First-principles data

Formula  Symmetry  System  Theory  Work function φ [eV]
tetragonal Cu4Pd4Pt(110) slab  I4/mmm  11.4-Å-thick slab  optPBE-vdW  5.19
orthorhombic W2Nb(100) slab  Cmmm  6.4-Å-thick slab  hybrid DFT (HSE06)  4.05
LaZnRhGe2  I-4m2  (100) surface, 8.3 Å film  DFT (r2SCAN)  3.60
W5RuPt4  P4/mmm  (110) surface, 7.7 Å film  DFT (r2SCAN)  4.75